{"formula": "SrO", "sg": "Fm3̄m", "case": "brittle cleavage parallel to the (110) crystallographic plane, for a stepped cleave in a cell measuring 5.16 by 7.30 Å", "xc": "r²SCAN", "remark": "not checked against measurements", "relaxed W_sep (two-surface total, lowest-energy r2SCAN geometry found) [J/m²]": 1.963}
{"formula": "Al₃Ir", "sg": "P6₃/mmc", "case": "brittle cleavage parallel to the (011̄2) crystallographic plane, Na₃As-type, cleaved between atomic planes spaced 0.89 Å apart, both surfaces Ir/Al-terminated", "xc": "r²SCAN", "remark": "not checked against measurements", "relaxed cleavage energy (sum over both faces, 1×1 cell) [J/m²]": 2.89, "unrelaxed cleavage energy (total for both faces) [J/m²]": 3.61, "critical cleavage stress σc for rigid separation [GPa]": 26.2, "opening displacement at peak traction [Å]": 0.6, "ideal work of separation per severed bond (no relaxation) [eV]": 0.51}
{"formula": "BeCu", "sg": "Pm3̄m", "case": "brittle cleavage parallel to the (100) crystallographic plane, cleaved between atomic layers 1.34 Å apart, one surface Cu-terminated and the other Be-terminated", "xc": "r2SCAN+rVV10 on r2SCAN geometries", "remark": "not checked against measurements", "relaxed cleavage energy (sum over both faces, 1×1 cell) [J/m²]": 4.64, "unrelaxed cleavage energy (total for both faces) [J/m²]": 4.82, "ideal cleavage strength (rigid separation, estimated at the opening where the r2SCAN stress peaks) [GPa]": 26.6}
{"formula": "Ti2AlC", "sg": "P63/mmc", "case": "cleavage on the (10-10) plane, MAX-phase structure, a corrugated cut whose sides interlock by 0.88 Å, with Al outermost on both sides", "xc": "PBEsol on rescaled r2SCAN geometries", "remark": "not checked against measurements; may be of another magnetic state", "relaxed cleavage energy (sum over both faces, 1×1 cell) [J/m²]": 4.42}